Calculated properties

1. 36H-silicon carbide, +1% biaxial strain in (0001), no Poisson relaxation: hybrid DFT (HSE06) calculated bandgap energy 2.7 eV; vs experimental value: unstrained SiC (4H, P63mc): band gap 3.28 eV